{"compound": "orthorhombic SrCaMgAsSb", "space_group": "Cmc2_1", "method": "DFT-LDA", "formation energy [eV per atom]": -1.06}
{"compound": "orthorhombic tantalum tungsten nitride TaW3N4", "space_group": "Amm2", "method": "mBEEF", "remark": "doubtful: it includes the strain energy of another functional's geometry", "formation energy [eV per atom]": -0.27}
{"compound": "hexagonal tantalum zirconium boride TaZrB4", "space_group": "P6/mmm", "method": "HSE", "remark": "doubtful: it includes the strain energy of another functional's geometry", "formation energy [eV per atom]": -0.93}
{"compound": "rhombohedral Zr2GeC", "space_group": "R3m", "method": "DFT-LDA", "formation energy [eV per atom]": -0.88}